First-principles data

Crystal  Symmetry  System  Theory  Remark  Total spin magnetic moment of the cell [Bohr magnetons]  Highest spin moment of any atom [Bohr magnetons]
scheelite-type ScVO4  I41/a  vanadium-site Pb (Pb_V), doped with 25% lead  TPSS  -  1  0.175
GeSiO4  I-4  Ga substituting for Ge, 1 in 5  PBEsol  -  1  0.135
Mg3V2O8 (magnesium vanadium oxide)  Cmce  O-site As (As_O) (site 1 of 3), 1-in-16 replacement  PBEsol  -  1  0.305
CaBi2TiO6 (calcium bismuth titanium oxide)  R3  Bi-site Sn (SnBi) (3-fold site), 1-in-6 replacement  PBEsol  -  1  0.307
delafossite YCuO2  R-3m  Y-site Pb (PbY), 1-in-7 replacement  r2SCAN  -  1  0.111
cubic KTaO3  -  Ta-site Ru (RuTa), 1-in-8 replacement  r2SCAN  -  3  1.683
Hf2SSe3  P3m1  Ta substituting for Hf (next to 3 S and 3 Se), 1 in 8  LDA  doubtful: the moment doesn't fit the electron count, so bands are partly filled on this k-mesh  0.587  0.232
Ba2AlNbO6 (barium aluminum niobium oxide)  P4/mmm  neutral vacant Nb site (VNb), 40-site supercell  WC  -  5  0.363